First-principles data

| Compound | Symmetry | Method | Result |
|---|---|---|---|
| MnTaTi3 | #12 | DFT (r2SCAN) | incompressibility 153 GPa |
| AmI3O9 | #14 | DFT (r2SCAN) | saturation magnetisation μ_0M_s 0.33 T |